Simulation summary

Q: What does r2SCAN+D4 give for TiS₅ (No. 63)?
A: The area-normalized exfoliation energy is 15.7 meV Å⁻².

Task: estimate the r2SCAN+D4 result for As₇P (No. 160).
Answer: area-normalized exfoliation energy 12.8 meV Å⁻² and exfoliation energy per unit area without the van der Waals term -1.1 meV Å⁻²

Task: estimate the r2SCAN+U+rVV10 result for CoHPO3·H2O (Ama2).
Answer: area-normalized exfoliation energy 13.5 meV Å⁻²

Q: What does r2SCAN+rVV10 give for lanthanum tritelluride (No. 63)?
A: The area-normalized exfoliation energy is 22.4 meV Å⁻² and the exfoliation energy per unit area without the van der Waals term is 5.7 meV Å⁻².

Q: What does r2SCAN+D4 give for schmitterite (uranyl tellurite) (No. 57)?
A: The area-normalized exfoliation energy is 40.8 meV Å⁻² and the exfoliation energy per unit area without the van der Waals term is 26.4 meV Å⁻².

Q: What does r2SCAN+rVV10 give for HfPo₂ (No. 164)?
A: The area-normalized exfoliation energy is 20.9 meV Å⁻².

Task: estimate the rev-vdW-DF2 result for Ge3As2Te6 (Cm).
Answer: area-normalized exfoliation energy 30.9 meV Å⁻²

Q: What does r2SCAN+rVV10 give for Pb₂Mn₅O₁₂ (No. 2)?
A: The area-normalized exfoliation energy is 30.5 meV Å⁻² and the exfoliation energy per unit area without the van der Waals term is 15.1 meV Å⁻².

Task: estimate the r2SCAN+U+rVV10 result for PdV₂F₁₂ (No. 148).
Answer: area-normalized exfoliation energy 14.4 meV Å⁻²

Q: What does r2SCAN+D4 give for vanadium(V) oxide (No. 11)?
A: The area-normalized exfoliation energy is 14.0 meV Å⁻².

Task: estimate the optB86b-vdW result for PbBi₂O₄ (No. 63).
Answer: area-normalized exfoliation energy 23.4 meV Å⁻²

Task: estimate the r2SCAN+rVV10 result for Ta5S8 (C2/m).
Answer: area-normalized exfoliation energy 27.0 meV Å⁻² and exfoliation energy per unit area without the van der Waals term 5.4 meV Å⁻²

Task: estimate the r2SCAN+rVV10 result for K4Ti9Sb6Te6 (R-3m).
Answer: area-normalized exfoliation energy 34.6 meV Å⁻² and exfoliation energy per unit area without the van der Waals term 28.8 meV Å⁻²

Task: estimate the r2SCAN+U+rVV10 result for CrRuCl₆ (No. 146).
Answer: area-normalized exfoliation energy 13.6 meV Å⁻²

Q: What does r2SCAN+rVV10 give for V₇S₁₃ (No. 2)?
A: The area-normalized exfoliation energy is 23.0 meV Å⁻².

Task: estimate the r2SCAN+rVV10 result for Pb2Bi2Cu2O4TeSe (Pmma).
Answer: area-normalized exfoliation energy 26.0 meV Å⁻²

Q: What does r2SCAN+rVV10 give for SbS₂ (No. 12)?
A: The area-normalized exfoliation energy is 22.0 meV Å⁻² and the exfoliation energy per unit area without the van der Waals term is 7.6 meV Å⁻².

Q: What does r2SCAN+D4 give for ScTe₃ (No. 164)?
A: The area-normalized exfoliation energy is 15.4 meV Å⁻².

Task: estimate the r2SCAN+rVV10 result for uranyl sulfate (No. 14).
Answer: area-normalized exfoliation energy 12.3 meV Å⁻² and exfoliation energy per unit area without the van der Waals term 1.3 meV Å⁻²

Task: estimate the r2SCAN+rVV10 result for 3R-niobium disulfide.
Answer: area-normalized exfoliation energy 22.3 meV Å⁻²

Task: estimate the r2SCAN+U+rVV10 result for O1-cobalt dioxide.
Answer: area-normalized exfoliation energy 22.5 meV Å⁻²

Task: estimate the r2SCAN+rVV10 result for Cs4Nb20S41 (R3m).
Answer: area-normalized exfoliation energy 23.5 meV Å⁻²

Q: What does r2SCAN+U+rVV10 give for NiV₂F₁₂ (No. 148)?
A: The area-normalized exfoliation energy is 14.7 meV Å⁻².

Q: What does r2SCAN+rVV10 give for Ca2NiO3Br (P4/nmm)?
A: The area-normalized exfoliation energy is 18.1 meV Å⁻².

Task: estimate the r2SCAN+rVV10 result for Al₂CrSe₄ (No. 12).
Answer: area-normalized exfoliation energy 15.3 meV Å⁻²

Q: What does r2SCAN+rVV10 give for Mo₉S₂ (No. 139)?
A: The area-normalized exfoliation energy is 35.7 meV Å⁻² and the exfoliation energy per unit area without the van der Waals term is 8 meV Å⁻².

Task: estimate the r2SCAN+D4 result for HfTe₆ (No. 63).
Answer: area-normalized exfoliation energy 11.3 meV Å⁻²

Q: What does vdW-DF-cx give for TaSeBr (No. 31)?
A: The area-normalized exfoliation energy is 19.0 meV Å⁻².

Task: estimate the r2SCAN+rVV10 result for K2Ca3Co8Ge8 (I4/mmm).
Answer: area-normalized exfoliation energy 20.3 meV Å⁻² and exfoliation energy per unit area without the van der Waals term 14.3 meV Å⁻²

Q: What does r2SCAN+rVV10 give for β-GaS (P63/mmc)?
A: The area-normalized exfoliation energy is 15.4 meV Å⁻² and the exfoliation energy per unit area without the van der Waals term is 2.5 meV Å⁻².